Computed values

When Ca2Nb2O7 [Pna21] is calculated with r2SCAN meta-GGA, the electronic dielectric constant is 4.68, the lowest zone-centre optical mode frequency is 46 cm-1, the highest phonon frequency at Γ with the non-analytical term correction is 926 cm-1 and the mean wavenumber of the polar vibrational modes is 100 cm-1.

We ran HSE06 hybrid DFT on barium arsenate (Ba₃(AsO₄)₂) [No. 166] and found that its electronic dielectric constant is 3.16, its lowest zone-centre optical mode frequency is 44 cm-1 and its highest phonon frequency at Γ with the non-analytical term correction is 912 cm-1.